Simulation summary

formula	system	theory	d_min(Zn–O), q = -1 [Å]	Zn displacement from the ideal lattice site, charge state -1 [Å]	d_min(Zn–O), q = -2 [Å]	Zn displacement from the ideal lattice site, charge state -2 [Å]
zircon (ZrSiO₄)	Zn_{Si} center	r2SCAN meta-GGA	1.82	0.01	1.86	0.01